DFT results

Sc6CdGaC2 (Fm-3m, #225) by r²SCAN => elastic shear modulus 72 GPa, elastic modulus (E) 176 GPa